An O atom (bonded to 2 Si at 1.62 to 1.70 Å and 1 Hf at 2.42 Å; 2.5 Å from the defect's centre; 0.9 Å into the amorphous SiO2 from the SiO2/HfO2 interface nearest the channel's upper face) at an O vacancy (charge 0; 1.6 Å into the amorphous SiO2 from the SiO2/HfO2 interface nearest the channel's upper face) in a stack of HfO2 on SiO2/Si(001) was studied in HSE06 ΔSCF (remark: atoms' shifts narrowly missed their lab check; one small model of the interface), where its core-level O 1s binding-energy shift (relative to the mean line inside the amorphous SiO2 on the channel's upper face without the defect) equals 0.61 eV.
An O atom (neighbours Ga at 2.08 Å (which has 6 O), In at 2.12 Å (6 O), Ga at 2.19 Å (5 O), In at 2.28 Å (6 O); 3.9 Å from the defect) at interstitial H (charge -1; as H on metal; nearest metals Ga at 1.7 Å, Ga at 1.9 Å, Ga at 2.8 Å, Ga at 2.9 Å and In at 3.3 Å) in amorphous mixed oxide of indium, gallium and zinc in the atomic proportions 3:2:1 was studied in LAK ΔSCF on r2SCAN geometries (remark: not checked against measurements; a learned potential made the glass; usually not the lowest form at this charge; without the cell's charged background, about 0.2 eV higher per unit of positive charge), where its core-level O 1s binding-energy shift (relative to its element's mean in the defect-free film) equals -0.69 eV.
Within r2SCAN ΔSCF, an O atom (of a hydroxyl; neighbours In at 2.11 Å (which has 5 O), In at 2.18 Å (5 O), In at 2.27 Å (6 O); H at 0.995 Å; 0.99 Å from the defect) at interstitial H (charge -1; as a hydroxyl; nearest metals Ga at 2.3 Å, Ga at 2.6 Å, In at 2.6 Å, Ga at 2.7 Å and In at 2.7 Å) in amorphous In-Ga oxide (In:Ga = 1:1) (remark: a learned potential made the glass; metals trap two of the electrons, and in HSE06 such forms are almost never as stable as charge +1; includes a lasting rearrangement of the glass; without the cell's charged background, about 0.2 eV higher per unit of positive charge) is found to have a core-level O 1s binding-energy shift (relative to its element's mean in the defect-free film) of 0.68 eV.
An O atom (bonded to H and Si, and to Rh of the surface) of intact adsorbed SiMe3(OH) on bare Rh(111) surface (at a coverage of 1.01/nm²) was studied in r2SCAN ΔSCF on r2SCAN+rVV10 geometries (remark: not checked against measurements), where its core-level O 1s binding-energy shift (relative to O bonded to H and Si in gaseous SiMe3(OH), after adding the adsorbate-free surface's work function) equals -0.67 eV, its initial-state part of the O 1s shift (relative to O bonded to H and Si in gaseous SiMe3(OH), after adding the adsorbate-free surface's work function) equals 2.28 eV and its final-state (screening) part of the O 1s shift (relative to O bonded to H and Si in gaseous SiMe3(OH), after adding the adsorbate-free surface's work function) equals -2.95 eV.
An O atom (bonded to C and Hf, and to Ru of the surface; one of 3 alike) of intact adsorbed Hf(OEt)4 on bare Ru(0001) (coverage 0.63 per nm²) was studied in PBEsol ΔSCF on r2SCAN+rVV10 geometries (remark: not checked against measurements), where its core-level O 1s binding-energy shift (relative to O bonded to C and Hf in gaseous Hf(OEt)4, a mean over 4 such atoms, after adding the adsorbate-free surface's work function) equals -0.44 eV.
An O atom (neighbours Ga at 1.85 Å (which has 4 O), Ga at 1.95 Å (4 O), In at 2.19 Å (6 O), Zn at 2.29 Å (4 O)) in amorphous mixed oxide of indium, gallium and zinc in the atomic proportions 2:1:1 (defect-free quenched configuration #8) was studied in HSE06 ΔSCF on r2SCAN geometries (remark: not checked against measurements; a learned potential made the glass), where its core-level O 1s binding-energy shift (relative to its element's mean in the defect-free film) equals 1.03 eV.
A hydroxyl's O at interstitial H (charge +1) in amorphous InGaZnO4 quenched at 3 K/ps was studied in r2SCAN ΔSCF (remark: a learned potential made the glass; without the cell's charged background, about 0.2 eV higher per unit of positive charge; some sites include a lasting rearrangement of the glass), where its core-level O 1s binding-energy shift (relative to its element's mean in the defect-free film, mean over 33 sites) equals 1.26 eV, its core-level O 1s binding-energy shift (relative to its element's mean in the defect-free film, lowest of 33 sites) equals 0.74 eV, its core-level O 1s binding-energy shift (relative to its element's mean in the defect-free film, highest of 33 sites) equals 1.81 eV, its core-level O 1s binding-energy shift (relative to its element's mean in the defect-free film, mean over the 3 sites where it's bonded to 2 In) equals 1.10 eV, its core-level O 1s binding-energy shift (relative to its element's mean in the defect-free film, mean over the 5 sites where it's bonded to 2 In and 1 Zn) equals 1.53 eV and its core-level O 1s binding-energy shift (relative to its element's mean in the defect-free film, mean over the 4 sites where it's bonded to 1 In and 1 Ga) equals 1.07 eV.
Within PBEsol ΔSCF on HSE06 geometries, an O atom (bonded to 1 O at 1.46 Å, 2 Hf at 2.10 to 2.29 Å and 1 Zr at 2.21 Å; 2.5 Å from the defect's centre; 2.1 Å into the orthorhombic Hf0.5Zr0.5O2 from the interface) at an O vacancy with added 2 F (charge +2; 0.3 Å into the orthorhombic Hf0.5Zr0.5O2 from the interface) in a stack of orthorhombic Hf0.5Zr0.5O2(100) on amorphous SiO2 (remark: atoms' shifts narrowly missed their lab check; one small model of the interface; the alloy is an ordered stand-in; the defect has rebonded away from its first site; a final state kept from drawing electrons into an empty level) is found to have a core-level O 1s binding-energy shift (relative to the same atom without the defect) of 3.22 eV, an initial-state part of the O 1s shift (relative to the same atom without the defect) of 2.97 eV and a final-state (screening) part of the O 1s shift (relative to the same atom without the defect) of 0.25 eV.
Within HSE06 ΔSCF on r2SCAN geometries, an O atom (of a hydroxyl; neighbours Ga at 1.87 Å (which has 4 O), Zn at 1.94 Å (4 O); H at 1.002 Å; 1.0 Å from the defect) at interstitial H (charge -1; as a hydroxyl; nearest metals Ga at 2.3 Å, Zn at 2.4 Å, In at 3.0 Å, Ga at 3.1 Å and In at 3.1 Å) in amorphous In-Ga-Zn oxide (In:Ga:Zn = 1:1:2) (remark: a learned potential made the glass; it may ionize in a larger cell; metals trap two of the electrons, and in HSE06 such forms are almost never as stable as charge +1; without the cell's charged background, about 0.2 eV higher per unit of positive charge) is found to have a core-level O 1s binding-energy shift (relative to its element's mean in the defect-free film) of 1.12 eV.
A lithium-on-beryllium substitution in wurtzite BeO (space group P63mc, #186) (charge -1, atom: O with 3 Be at 1.58 Å and 1 Li at 1.81 Å, 1.8 Å from the defect) was studied in r2SCAN ΔSCF (remark: such values missed their lab check), where its core-level O 1s binding-energy shift (relative to the perfect crystal) equals -1.47 eV, its initial-state part of the O 1s shift (relative to the perfect crystal) equals -1.58 eV and its final-state (screening) part of the O 1s shift (relative to the perfect crystal) equals 0.11 eV.
Within r2SCAN ΔSCF, an O atom (of a hydroxyl; neighbours Ga at 1.86 Å (which has 4 O), Ga at 1.95 Å (5 O); H at 1.009 Å; 1.01 Å from the defect) at interstitial H (charge +1; as a hydroxyl; nearest metals Ga at 2.4 Å, Ga at 2.4 Å, Ga at 2.6 Å, Ga at 2.7 Å and Ga at 3.4 Å) in Ga2O3 (amorphous) (remark: a learned potential made the glass; without the cell's charged background, about 0.2 eV higher per unit of positive charge) is found to have a core-level O 1s binding-energy shift (relative to its element's mean in the defect-free film) of 1.43 eV.
Within HSE06 ΔSCF on HSE06+D3(BJ) geometries, an O atom (bonded to 2 Si at 1.61 Å with an angle of 137°; 5.3 Å from the defect's centre; 6.5 Å into the amorphous SiO2 from the interface) at an O vacancy (charge 0; 1.8 Å into the amorphous SiO2 from the interface) in a stack of monolayer MoS2 capped with amorphous SiO2 (remark: atoms' shifts narrowly missed their lab check; one small model of the interface) is found to have a core-level O 1s binding-energy shift (relative to the mean line inside the amorphous SiO2 without the defect) of 0.05 eV.
Within r2SCAN ΔSCF on r2SCAN+rVV10 geometries, an O atom (bonded to H and O) of intact adsorbed H2O2 on clean (110) surface of In0.5Ga0.5As (at a coverage of 0.69/nm²) (remark: not checked against measurements; the alloy is an ordered stand-in; at best metastable, as a reacted form is lower; less sure, as electrons probably drifted into a level that the hole pulls down) is found to have a core-level O 1s binding-energy shift (relative to O bonded to H and O in gaseous H2O2) of -3.16 eV and a final-state (screening) part of the O 1s shift (relative to O bonded to H and O in gaseous H2O2) of -3.85 eV.
Within PBEsol ΔSCF on HSE06 geometries, an O atom (bonded to 2 Al at 1.81 to 1.92 Å and 2 Zn at 1.98 to 2.17 Å; 3.4 Å from the defect's centre; at the interface) at N on O's site with added H (charge 0; 1.7 Å into the amorphous InGaZn4O7 from the interface) in a stack of non-crystalline Al2O3 layer over a non-crystalline InGaZn4O7 underlayer (remark: atoms' shifts narrowly missed their lab check; one small model of the interface) is found to have a core-level O 1s binding-energy shift (relative to the mean line inside the atom's own layer without the defect) of 0.01 eV, an initial-state part of the O 1s shift (relative to the mean line inside the atom's own layer without the defect) of 0.60 eV and a final-state (screening) part of the O 1s shift (relative to the mean line inside the atom's own layer without the defect) of -0.59 eV.
An O atom (bonded to C and Ti) of intact adsorbed Ti(OiPr)4 on bare Pnma-NiSi(010) (shortest cell edge along b) (at a coverage of 0.44/nm²) was studied in PBEsol ΔSCF on r2SCAN+rVV10 geometries (remark: not checked against measurements; the thin slab distorts; the surface is metastable, as it has a lower form; partly dissociated, with a bond stretched by over 18%), where its core-level O 1s binding-energy shift (relative to O bonded to C and Ti in gaseous Ti(OiPr)4, after adding the adsorbate-free surface's work function) equals 0.18 eV.
Within PBEsol ΔSCF on HSE06 geometries, an O atom (bonded to 2 Si at 1.67 Å with an angle of 158°; 1.3 Å from the defect's centre; 0.4 Å into the Si0.75Ge0.25 from the Si0.75Ge0.25/SiO2 interface at the channel's upper face) at a Si vacancy (charge -1; spin moment 1 μB; 1.7 Å into the Si0.75Ge0.25 from the Si0.75Ge0.25/SiO2 interface at the channel's upper face) in a stack of HfO2/SiO2 on (001) Si0.75Ge0.25 coherently strained to silicon (remark: atoms' shifts narrowly missed their lab check; one small model of the interface; the alloy is an ordered stand-in; the mean of any spin-split line; atoms move off their sites) is found to have a core-level O 1s binding-energy shift (relative to the same atom without the defect) of -0.41 eV.
Within r2SCAN ΔSCF, an O atom (of a hydroxyl; neighbours Zn at 1.97 Å (which has 4 O), Zn at 2.00 Å (4 O), Zn at 2.05 Å (4 O); H at 1.017 Å; 1.02 Å from the defect) at two interstitial H from a split H2 (charge 0; as one H on metal and a hydroxyl; the metals nearest to either H are Zn at 1.6 Å, Zn at 2.3 Å, Zn at 2.4 Å, Zn at 2.4 Å and Zn at 2.6 Å) in amorphous In-Zn mixed oxide with a molar In-to-Zn ratio of 1:3 (remark: a learned potential made the glass) is found to have a core-level O 1s binding-energy shift (relative to its element's mean in the defect-free film) of 2.05 eV.
An O atom (bonded to 2 Si at 1.55 to 1.70 Å with an angle of 173°; 3.2 Å from the defect's centre; 5.7 Å into the amorphous SiO2 from the interface) at interstitial H (charge -1; 5.1 Å into the amorphous SiO2 from the interface) in a stack of compressively strained SiO2/Si(001) (1.5% biaxial) was studied in r2SCAN ΔSCF on HSE06 geometries (remark: atoms' shifts narrowly missed their lab check; one small model of the interface), where its core-level O 1s binding-energy shift (relative to the mean line inside the amorphous SiO2 without the defect) equals -2.43 eV.
Within r2SCAN ΔSCF, a copper-site vacancy next to a sodium-on-copper substitution in cuprite (Cu2O) (charge -1, atom: O with 3 Cu at 1.82 to 1.83 Å and 1 Na at 2.26 Å, 1.7 Å from the defect) (remark: such values missed their lab check) is found to have a core-level O 1s binding-energy shift (relative to the perfect crystal) of -1.41 eV, an initial-state part of the O 1s shift (relative to the perfect crystal) of -1.37 eV and a final-state (screening) part of the O 1s shift (relative to the perfect crystal) of -0.04 eV.
An O atom (bonded to H, and to Si of the surface) of intact adsorbed OH on amorphous SiO2 with 4.1 Si-CH3 per nm² (coverage 0.69 per nm²) was studied in HSE06 ΔSCF on r2SCAN+rVV10 geometries (remark: not checked against measurements; one small patch, and a learned potential made the glass; at best metastable, as a reacted form is lower; a bond of the surface opens), where its core-level O 1s binding-energy shift (relative to O bonded to 2 H in gaseous H2O) equals -2.53 eV.
Within LAK ΔSCF on r2SCAN geometries, a random atom in amorphous mixed oxide of indium, gallium and zinc in the atomic proportions 3:1:1 (free of defects) (remark: not checked against measurements; a learned potential made the glass) is found to have a core-level O 1s binding-energy shift (relative to its element's mean in the defect-free film, mean over 64 sites) of -0.01 eV, a core-level O 1s binding-energy shift (relative to its element's mean in the defect-free film, lowest of 64 sites) of -0.73 eV, a core-level O 1s binding-energy shift (relative to its element's mean in the defect-free film, highest of 64 sites) of 0.95 eV, a scatter (1σ) of the core-level O 1s binding-energy shift (over 64 sites) of 0.39 eV, a core-level O 1s binding-energy shift (relative to its element's mean in the defect-free film, mean over the 15 sites where it's bonded to 2 In and 1 Ga) of 0.01 eV and a core-level O 1s binding-energy shift (relative to its element's mean in the defect-free film, mean over the 7 sites where it's bonded to 2 In, 1 Ga and 1 Zn) of 0.19 eV.
Within r2SCAN ΔSCF on HSE06 geometries, an O atom (bonded to 4 Hf at 2.05 to 2.64 Å; 3.0 Å from the defect's centre; 5.6 Å into the amorphous HfO2 from the other interface) at an O vacancy with added F (charge +1; 5.5 Å into the amorphous HfO2 from the interface) in a stack of non-crystalline HfO2 layer over a non-crystalline In2O3 underlayer (remark: atoms' shifts narrowly missed their lab check; one small model of the interface; includes this model's interface dipole) is found to have a core-level O 1s binding-energy shift (relative to the mean line inside the amorphous In2O3 without the defect) of 0.20 eV.
Ga on Al's site next to Si on Al's site in alpha-Al2O3 (space group R-3c) (charge +1, atom: O with 1 Si at 1.75 Å, 2 Al at 1.90 to 2.00 Å and 1 Ga at 2.18 Å, 1.8 Å from the defect) was studied in r2SCAN ΔSCF (remark: such values missed their lab check), where its core-level O 1s binding-energy shift (relative to the perfect crystal) equals 0.68 eV, its initial-state part of the O 1s shift (relative to the perfect crystal) equals 0.88 eV and its final-state (screening) part of the O 1s shift (relative to the perfect crystal) equals -0.20 eV.
Within HSE06 ΔSCF on r2SCAN+rVV10 geometries, an O atom (bonded to H and O; donating an H bond to O) of intact adsorbed H2O2 on bare monoclinic ZrO2(-111) (coverage 0.75 per nm²) (remark: not checked against measurements; at best metastable, as a reacted form is lower; less sure, as electrons probably drifted into a level that the hole pulls down) is found to have a core-level O 1s binding-energy shift (relative to O bonded to H and O in gaseous H2O2) of -2.58 eV.